| crystal | system | method | remark | activation barrier relative to the adsorbed reactant [eV] | E_a,app (from the gas-phase reactant) [eV] | ΔΔE_TS (covered − clean, each vs. gas phase) [eV] |
|---|---|---|---|---|---|---|
| surface Ni(PF3)4 splitting into Ni(PF3)3 and PF3, all adsorbed, on Al/Ni-terminated NiAl(110) precovered with 7.3 CH3 per nm² | surface cell area 1.64 nm² | optB88-vdW//rev-vdW-DF2 | the same calculation in rev-vdW-DF2 missed its lab check on clean surfaces' barriers | 1.26 | 0.56 | -0.01 |